{"formula": "YAl₄GaN₆", "sg": "P3m1", "xc": "r2SCAN+rVV10", "formation energy [eV per atom]": -1.4}
{"formula": "SrCu₂O₃", "sg": "Cmmm", "xc": "RPBE", "density of states within about 0.2 eV of the Fermi level [states/eV per atom]": 0.336}
{"formula": "HgPbSTe", "sg": "R3m", "xc": "DFT (PBEsol)", "lowest optical phonon at the zone centre (negative if imaginary) [cm⁻¹]": 53.48}
{"formula": "LiCuBr₂", "sg": "Pmn2₁", "xc": "PET-OMAD-S (machine-learned potential)", "remark": "without LO-TO splitting", "highest zone-center phonon [cm⁻¹]": 334}
{"formula": "MoSSe", "case": "2D sheet, +0.8% uniaxial strain in its plane, at right angles to a shortest lattice vector", "xc": "Stillinger-Weber (force field)", "energy relative to the unstrained cell [meV/atom]": 0.572, "uniaxial stress, positive in tension [N/m]": 0.766}
{"formula": "LaCuOS", "sg": "P4/nmm", "xc": "PW91", "hole mass (harmonic mean over directions) [m_e]": 0.805}
{"formula": "CrNbS₄", "sg": "Cmmm", "case": "-2.25% biaxial strain in the (001) plane, other dimensions held", "xc": "PET-OMat-S (machine-learned potential)", "energy relative to the unstrained cell [meV/atom]": 13.84, "mean in-plane stress, positive in tension [GPa]": -5.412}
{"formula": "β-Si₃N₄", "case": "+2% uniaxial strain along [1-100]", "xc": "DFT (PBE)", "calculated band gap [eV]": 4.3, "experimental value": "unstrained Si3N4 (amorphous): band gap 5.0 eV (stoichiometric)"}